When the crystalline Ti3Mo–amorphous HfO2 interface, with 4.5 interfacial O atoms per nm² is calculated with r2SCAN with HSE06 band edges (remark: a learned potential made the glass; doubtful), the p-type Schottky barrier is 4.231 eV.

When the Al3Mn–amorphous SiO2 interface is calculated with r2SCAN with HSE06 band edges (remark: a learned potential made the glass; doubtful), the p-type Schottky barrier is 5.357 eV.

We ran r2SCAN+rVV10 with HSE06 band edges on a tetragonal ZnSnAs2(110)/cubic CuI(110) heterostructure (remark: not checked against measurements) and found that its VBO (ZnSnAs2 relative to CuI) is 0.39 eV and its CBO (ZnSnAs2 relative to CuI) is -1.52 eV.

We ran r2SCAN+rVV10 on a film of C15 ZrW2(111) on rhombohedral MoS2(0001) and found that its d_min (film–substrate) is 2.46 angstrom and its interface dipole Δ is -1.56 eV.